First-principles data

When Sm3O4Br (phase not stated) is measured, the density is 6.64 g/cm³ (orthorhombic). Calculations on Sm<sub>3</sub>O<sub>4</sub>Br (P4/mmm, No. 123) with GGA-PBE yield a density of 6.56 g/cm³ and an energy above competing phases of 110 meV/atom.
With r²SCAN, we obtain for zeta-V<sub>4</sub>C<sub>3</sub> a density of 5.86 g/cm³, an energy above competing phases of 60 meV/atom, a cohesive energy of 6.51 eV/atom and a states at Fermi level of 0.42 per eV per atom.
Calculations on CaLa<sub>2</sub>ZrO<sub>6</sub> (P2<sub>1</sub>, No. 4) with r²SCAN yield a density of 5.58 g/cm³, an energy above competing phases of 62 meV/atom and a cohesive energy of 6.86 eV/atom.
Experiment gives PtO2 (P-3m1) a density of 10.2 g/cm³. With r²SCAN, we obtain for beta-platinum(IV) oxide (no spin) a density of 11.73 g/cm³ and a cohesive energy of 4.41 eV/atom.
Calculations on CaRhSi (P4/nmm, No. 129) with r²SCAN yield a density of 4.84 g/cm³, an energy above competing phases of -7 meV/atom, a cohesive energy of 4.95 eV/atom and a states at Fermi level of 0.44 per eV per atom.
With GGA-PBE, we obtain for TaIrSb (Pnma, No. 62) a density of 15.40 g/cm³, an energy above competing phases of 455 meV/atom, a cohesive energy of 6.05 eV/atom and a states at Fermi level of 0.82 per eV per atom.
Calculations on Hf<sub>2</sub>N<sub>2</sub>S (P-3m1, No. 164) with r²SCAN yield a density of 9.73 g/cm³, an energy above competing phases of 15 meV/atom and a cohesive energy of 7.03 eV/atom.
With r²SCAN, we obtain for Li<sub>5</sub>Be<sub>4</sub>N<sub>3</sub> (R-3m, No. 166) a density of 1.43 g/cm³, an energy above competing phases of 45 meV/atom, a cohesive energy of 3.83 eV/atom and a states at Fermi level of 0.14 per eV per atom.